Calculated properties

platinum monosulfide (PtS) (space group P4<sub>2</sub>/mmc) / DFT (PBEsol) / VRH shear modulus G: 33.73 GPa / polycrystalline Young's modulus (Hill): 94.10 GPa / elastic tensor component C<sub>11</sub>: 210.6 GPa / elastic tensor component C<sub>12</sub>: 66.14 GPa / elastic tensor component C<sub>13</sub>: 139.6 GPa